Task: estimate the r2SCAN+rVV10 result for the reaction P=O + H2 → P(H)-OH of one molecule with one P=O bond in borophosphosilicate glass (Si₂₈B₆P₄O₇₅, B:P:Si = 3:2:14) (at one 1.46 Å bond picked for a low transition state, with the attacked P bonded to O at 1.46, O at 1.55, O at 1.57 and O at 1.57 Å, and the double bond's O to 1 P) (remark: this method missed its lab check on reaction energies; the glass is a bond-switching model).
Answer: G(products) − G(reactants) at 25 °C with each gas at 1 bar 1.60 eV, G(products) − G(reactants) at 400 °C with each gas at 1 bar 2.08 eV and G(products) − G(reactants) at 900 °C with each gas at 1 bar 2.72 eV

Q: What does HSE06 on r2SCAN geometries give for an O atom (bonded to 3 Ga; 2.94 Å from the defect) at interstitial H (charge -1; as a hydroxyl; nearest metals Ga at 2.4 Å, Ga at 2.5 Å, Ga at 2.7 Å, Ga at 2.9 Å and Ga at 3.2 Å) in non-crystalline Ga₂O₃ (remark: such values missed their lab check; a learned potential made the glass; metals trap two of the electrons; includes a lasting rearrangement of the glass)?
A: The NQCC C_Q for ¹⁷O is 6.39 MHz.

Task: estimate the HSE06 on r2SCAN+rVV10 geometries result for (Zn, Ge) co-doped layered hexagonal GaN with 4.17% Zn and 4.17% Ge on the cation sites, layers held flat (fully relaxed, single Ga₄₄Zn₂Ge₂N₄₈ SQS) (remark: this method missed its lab check).
Answer: calculated electronic band gap (counting any defect levels) 2.6 eV

Task: estimate the LAK on r2SCAN geometries result for an O atom (bonded to 4 In at 2.12 to 2.20 Å) in non-crystalline In₂O₃ (undefected host, quenched structure no. 5) (remark: such values missed their lab check; a learned potential made the glass).
Answer: NQCC C_Q for ¹⁷O -2.25 MHz

Q: What does HSE06 on r2SCAN+rVV10 geometries give for h-BN-like GaN with 16.7% Sb substitution on the cation sublattice, layers constrained to be planar (fully relaxed, single Ga₄₀Sb₈N₄₈ SQS) (remark: this method missed its lab check)?
A: The calculated electronic band gap (counting any defect levels) is 1.1 eV.

Task: estimate the HSE06 result for the C-C pair (C_{Si}–C_{Si}) in β-N₄Si₃ (P6₃/m) (μ_tot(q = 0) = 0 μB, μ_tot(q = -1) = 1 μB, q = 0 in a metastable atomic configuration) (remark: one charge is never the lowest (negative U); the pair isn't bound at some charges).
Answer: charge-state transition level (−/0) referenced to the VBM 2.95 eV and charge-state transition level (−/0) under the CBM 2.82 eV

Q: What does optB86b-vdW on r2SCAN geometries give for vacancy-mediated Pt diffusion in MoN (Pnma) (replacing molybdenum, paired with a molybdenum vacancy, with b < c < a) (remark: not checked against measurements; the perfect host can distort, which makes this less sure; a structure wasn't relaxed in its final electronic state)?
A: The vacancy–solute binding energy, positive for attraction is 0.67 eV.

Q: What does r2SCAN+rVV10 give for the reaction Y(hfac)2* + F* + Hhfac(g) → Y(hfac)3* + HF(g) at the added Y atom (originally bonded to 6 F) on YF₃(010) plus one YF₃ unit (simulation cell with a 1.66 nm² cross-section parallel to the surface) (remark: not checked against measurements)?
A: The ligand uptake energy (negative = exothermic) is -0.32 eV.

Task: estimate the HSE06-D3(BJ)//r2SCAN+rVV10 result for the etch step *Al + *NH2 + HBr(g) → *Al-Br + NH3(g) (HBr turning NH2 into NH3; once the site has reacted with 2 HBr) on bare AlN(10-10) (0.93 nm² cell) (remark: not checked against measurements).
Answer: binding energy of the reactant to the surface (negative if bound) -0.99 eV and reaction energy from separated reactants to separated products 0.69 eV

Task: estimate the rev-vdW-DF2 in Quantum ESPRESSO on VASP's geometries result for a bilayer of H-MoSTe (Te-Mo-S from the bottom) on H-MoSTe (S-Mo-Te from the bottom) midway between AbA BaB and AbA CbC stacking (atomic planes listed from the bottom, A/B/C for anions and a/b/c for cations) (remark: not checked against measurements; sensitive to the choice of valence shells).
Answer: stacking energy relative to AbA BaB 34.02 meV per unit cell

Q: What does HSE06 on r2SCAN geometries give for an O atom (bonded to 3 Ga; 1.87 Å from the defect) at interstitial H (charge -1; as a hydroxyl; nearest metals Ga at 2.5 Å, Ga at 2.5 Å, Ga at 2.6 Å, Ga at 2.6 Å and Ga at 3.0 Å) in a-InGaO (In:Ga = 1:5) (remark: such values missed their lab check; a learned potential made the glass; metals trap two of the electrons, and in HSE06 such forms are almost never as stable as charge +1)?
A: The NQCC C_Q for ¹⁷O is 3.65 MHz.

Q: What does PBEsol give for Co (Fm3̄m) (tensile axis ∥ [111], all other σij = 0) (remark: past the first instability in PBEsol)?
A: The shortest Co–Co bond length at peak stress among bonds present in the unstrained crystal is 2.38 angstrom and the longest Co–Co bond length at peak stress (bonds as defined in the unstrained crystal) is 2.86 angstrom.

Task: estimate the r2SCAN result for a Zn atom (with a share of the trapped electrons; neighbours O at 1.95, 2.00 and 2.09 Å; nearest metal Zn at 2.59 Å; 4.69 Å from the defect) at interstitial H (charge -1; as a hydroxyl; nearest metals Zn at 2.3 Å, Zn at 2.5 Å, Zn at 2.5 Å, Zn at 2.6 Å and Ga at 2.9 Å) in amorphous In-Ga-Zn-O (In:Ga:Zn = 1:1:4) (remark: a learned potential made the glass; it may ionize in a larger cell; metals trap two of the electrons, and in HSE06 such forms are almost never as stable as charge +1; includes a lasting rearrangement of the glass).
Answer: s-electron gain inside the atomic sphere vs. the same atom with no defect 0.07

Task: estimate the rev-vdW-DF2//r2SCAN+rVV10 result for the reaction O(surface) + Cl2(g) → 2 Cl(surface) + 1/2 O2(g) on initially bare monoclinic WO3(001), after replacing 5.5 O per nm² by 2 Cl each (1.08 nm² cell) (remark: not checked against measurements; a rebuilt layer, which a real surface needn't reach).
Answer: average ΔE of reaction over the coverage range from zero to the present coverage 0.63 eV

Q: What does PBEsol on HSE06 geometries give for a Tc dopant on a Ti site in rutile (O₂Ti) (charge +1, spin 1, about C2 symmetry, nucleus: Ti with 6 O at 1.88 to 2.03 Å, 3.01 Å from the atom with the most spin, mean of 2 alike)?
A: The Voronoi spin population of the atom is 0.018 electrons.

Q: What does HISS give for a Si dangling bond (backed by two N and one O) with added NH2 near the interface of Si4O5N2 on Si(001) (4.1 Å into the amorphous Si4O5N2 from interface 1) (remark: one site in one model; the site was built around H, so may be tight; a lower structure may be missing; the passivant also bonds to other atoms; not checked against measurements)?
A: The ΔE_rxn for passivation against N₂ and H₂ molecules at a mid-gap EF of Si (negative exothermic) is -1.49 eV and the ΔE_rxn for passivation (NH₃ in, 1/2 H₂ out, EF at Si midgap, neg. = exothermic) is -0.26 eV.